First-principles data

| Compound | Space group | Case | Theory | Energy relative to the unstrained cell [meV/atom] | Uniaxial stress, positive in tension [GPa] |
|---|---|---|---|---|---|
| rhombohedral HfCaO₂F₂ | R3m, rhombohedral | uniaxial strain ∥ [112̄0]: -1.6% | LDA | 1.842 | -3.024 |